DFT results

Y6N5(021) (C2/m, #12) was studied in r2SCAN, where its vacuum work function equals 2.88 eV.

Lu2Cu2In (P4/mbm, #127) was studied in r2SCAN, where its bulk modulus equals 86 GPa.

Within TASK, aluminium telluride (Cc, #9) is found to have a calculated difference between the minimum direct gap and the fundamental gap with the TASK functional of 0.07 eV.

Within BSE on r2SCAN, HgInPSe (R3m) is found to have a linear dichroism in P K-edge XAS of 0.14 Mb and a BSE core-exciton binding energy of the first P K-edge peak of -2.1 eV.

orthorhombic CZGS was studied in derived from AMSET without the carriers' screening of phonons (r2SCAN's bands fitted to HSE06's, with spin-orbit coupling), and from the phonons' Boltzmann equation (r2SCAN), where its ZT_max (n-type, T = 600 K, κph scaled from 300 K) equals 0.085.

Zn2Ti3O8 (P4332, #212) was studied in Boltzmann equation in r2SCAN+U, where its proportion of κ_lat carried by intermode tunnelling at room temperature calculated with r2SCAN+U equals 6.64 %, its lattice thermal conductivity anisotropy κ_max/κ_min at room temperature (r2SCAN+U, BTE) equals 1.00, its lattice thermal conductivity along the least conductive direction at room temperature (BTE, r2SCAN+U) equals 8.96 W/(m·K), its mean relative phonon linewidth at room temperature (r2SCAN+U) equals 2.3 % and its orientation-averaged phonon thermal conductivity at room temperature from r²SCAN+U Boltzmann transport calculations equals 8.96 W/(m·K).

ZnAlAsSe (R3m) was studied in r2SCAN+rVV10 for the defects, against the other code's G0W0 band edges, where its Fermi-level limit for hole doping measured upward from the one-shot GW valence band top equals 0.96 eV and its n-type pinning energy below the G0W0 conduction band minimum equals 0.35 eV.

Within r2SCAN, Co4GeB (Pnma, #62) (remark: the magnetic order is undecided) is found to have a magnetic moment of 0.00 μ_B/atom.

Sb4Se2S (R-3m, #166) was studied in r2SCAN+D4, where its magnetic moment equals 0.00 μ_B/atom.

Within HSE06, SrGe(BO3)2 (R-3, #148) is found to have a calculated smallest valence-to-conduction band separation at the same k-point of 6.87 eV, a calculated energy gap including spin-orbit interaction of 6.51 eV, a crystal density of 4.26 g/cc and an energy relative to the most stable decomposition products of 26 meV per atom.

barium platinate (Pm-3m, #221) was studied in r2SCAN, where its bulk modulus equals 163 GPa.

Within r2SCAN+rVV10, Zn3BeS4 (R3m) is found to have a volume per atom of 18.1 Å³/atom.

Y6IrSe5 (C2/m) was studied in r2SCAN, with independent particles, where its k_film(365 nm) equals 1.14 and its film refractive index at 365 nm equals 2.79.

ScZr4S8 (R-3m, #166) was studied in r2SCAN, where its magnetic moment equals 0.00 μ_B/atom.

Within r2SCAN+rVV10, MgPtGa4 (I4/mcm) is found to have a crystal density of 7.93 g/cc, an energy relative to the most stable decomposition products of 50 meV per atom, a cohesive energy Ec of 3.71 eV atom⁻¹ and a DOS at EF of 0.28 per eV per atom.

Within r2SCAN, V3Zn(001) (Cmmm, #65) is found to have an E_surf of 2.00 J/m².